Calculated properties

| Compound | Symmetry | System | Method | Remark | Substitution energy E_sub [eV] |
|---|---|---|---|---|---|
| NiTi | Pnma, #62 | Mo substituting for Ti (MoTi), 1 in 16 | r2SCAN+SOC | doubtful: it includes the strain energy of another functional's geometry | 1.20 |
| Ag3Cu2 | P4/mmm, #123 | Pd substituting for Ag (PdAg) (next to 12 Ag), 1 in 24 | MACE-MPA-0 (machine-learned potential) | - | -0.24 |
| rock salt RbBr | - | O substituting for Br (OBr), 1 in 16 | PBEsol | - | 3.21 |
| ScZrRh2 | Fm-3m, #225 | Hf substituting for Zr (HfZr), 1 in 8 | r2SCAN | - | -0.17 |
| SrCu2O3 | Cmmm, #65 | Ru substituting for Cu (RuCu), 1 in 12 | MACE-MPA-0 (machine-learned potential) | - | 1.02 |
| Fe4PtPd | F-43m, #216 | Cr substituting for Fe (CrFe), 1 in 16 | PET-OMat-S (machine-learned potential) | - | 0.11 |
| Sn5Ge3Si4 | Pm, #6 | P substituting for Si (PSi) (next to 2 Ge and 2 Si), 1 in 8 | LDA | - | 0.31 |
| La2Hf3O9 | I23, #197 | vanadium substituting for Hf, 1 in 6 | vdW-DF-cx | doubtful: it includes the strain energy of another functional's geometry | 3.07 |
| FeSi-type PtAl | - | Fe substituting for Pt (FePt), 1 in 16 | BEEF-vdW | doubtful: it includes the strain energy of another functional's geometry | 1.84 |
| Nb4MoCN4 | P3m1 | Hf substituting for Nb (site 2 of 4), 1 in 16 | PET-MAD-S 1.6 (machine-learned potential) | - | -0.75 |
| La2Ni2GeSi | P4mm, #99 | Ga substituting for Si (GaSi), 1 in 4 | PET-MAD-S 1.6 (machine-learned potential) | - | 0.45 |
| SrMg5 | P6/mmm | Ba substituting for Sr, 1 in 12 | r2SCAN+SOC | doubtful: it includes the strain energy of another functional's geometry | -0.06 |
| ordered Sn0.6Ge0.4 | Cm, #8 | Sb substituting for Ge (SbGe) (next to 3 Ge and 1 Sn), 1 in 12 | HSE06 | doubtful | 0.27 |
| Ca5Hg3 | Fmmm, #69 | Ga substituting for Hg (GaHg) (9-fold site), 1 in 12 | r2SCAN | - | 0.24 |
| RuCoAl2 | P4mm, #99 | Fe substituting for Co (FeCo) (site 3 of 3), 1 in 12 | r2SCAN+rVV10 | - | 0.83 |
| Ca5Au4In | P4/mmm, #123 | Pt substituting for Au (PtAu) (site 2 of 2), 1 in 16 | PBEsol | - | -0.09 |
| TiNbWO8 | Amm2, #38 | Ta substituting for Nb (TaNb), 1 in 4 | LDA | doubtful: it includes the strain energy of another functional's geometry | -0.70 |
| Ta2WCN2 | P1, #1 | S substituting for N (SN) (site 2 of 2), 1 in 12 | r2SCAN | - | 3.41 |
| Rb2Cu2STe | Amm2 | N substituting for S, 1 in 6 | HSE06 | - | 4.21 |
| Ti3GaN2 | P63/mmc | C substituting for N, 1 in 16 | OFR2 | doubtful: it includes the strain energy of another functional's geometry | 1.63 |
| Pt2NiGa | P4/mmm, #123 | Al substituting for Ga (AlGa), 1 in 8 | PBEsol | - | -0.97 |
| CuAlSeTe | I212121, #24 | S substituting for Se (SSe), 1 in 8 | PBEsol | - | -0.31 |
| Ti2Pt9In | P4/mmm, #123 | W substituting for Ti (WTi), 1 in 4 | HSE06 | doubtful: it includes the strain energy of another functional's geometry | 3.13 |
| Hf4AuGeN2 | P-6m2, #187 | Ga substituting for Au (GaAu), 1 in 4 | PET-OMAD-S (machine-learned potential) | - | 0.08 |